First-principles data

Na3HoCl6 (P21/c) by r²SCAN+rVV10 (remark: 4f levels left out) => calculated direct band gap 5.97 eV